La2Co [Pnma]
functional: r2SCAN meta-GGA
net magnetization: 0.00 μB per atom

GaAl2Se3 [C2/c]
functional: r2SCAN+D4
net magnetization: 0.00 μB per atom

NaDyMgSe3 [P21/c]
functional: r2SCAN meta-GGA
remark: 4f moments left out
net magnetization: 0.00 μB per atom

AgHf2Te2 [I4/mmm]
functional: r2SCAN+D4
remark: the magnetic order is undecided
net magnetization: 0.00 μB per atom

TlSbF6 [R-3]
functional: r2SCAN meta-GGA
net magnetization: 0.00 μB per atom

ordered In0.5Ga0.5Sb [I-42d]
functional: HSE06+D3
net magnetization: 0.00 μB per atom

yttrium scandate [Ibca]
functional: r2SCAN meta-GGA
net magnetization: 0.00 μB per atom

PtCu2Au5 [P4/mmm]
functional: r2SCAN meta-GGA
net magnetization: 0.00 μB per atom

La5Ge4 [Pnma]
functional: r2SCAN meta-GGA
remark: the magnetic order is undecided
net magnetization: 0.10 μB per atom

Ta3Ge2C2 [P-3m1]
functional: r2SCAN meta-GGA
net magnetization: 0.00 μB per atom

ordered Mg0.5Hg0.5Te [Pmc21]
functional: r2SCAN+rVV10
net magnetization: 0.00 μB per atom

LaSmO2I2 [Pmma]
functional: r2SCAN meta-GGA
remark: 4f moments left out
net magnetization: 0.00 μB per atom

Na3AlTe3 [P21/c]
functional: r2SCAN+rVV10
net magnetization: 0.00 μB per atom

PdHf7Ge16O48 [P2]
functional: r2SCAN meta-GGA
net magnetization: 0.00 μB per atom

Cs3Mo12O36(AsO4) [I23]
functional: r2SCAN+U
net magnetization: 0.00 μB per atom

KNaNbSbO6 [R3]
functional: r2SCAN meta-GGA
net magnetization: 0.00 μB per atom

MoPt2-type VPt2 [Immm]
functional: r2SCAN meta-GGA
net magnetization: 0.00 μB per atom

W3Mo4C5 [P-6m2]
functional: r2SCAN meta-GGA
net magnetization: 0.00 μB per atom

Fe12B4As3 [P42/mmc]
functional: r2SCAN meta-GGA
remark: the magnetic order is undecided
net magnetization: 1.55 μB per atom

Ba2MnO4 [Pnma]
functional: r2SCAN meta-GGA
net magnetization: 0.00 μB per atom

SbSe2 [Cmc21]
functional: r2SCAN+rVV10
net magnetization: 0.00 μB per atom

TlAsO3 [R-3]
functional: vdW-DF3-opt2
net magnetization: 0.00 μB per atom

LaNb3O9 [P63/m]
functional: r2SCAN meta-GGA
net magnetization: 0.00 μB per atom

Nb4O5 [I4/m]
functional: GGA-PBEsol
net magnetization: 0.00 μB per atom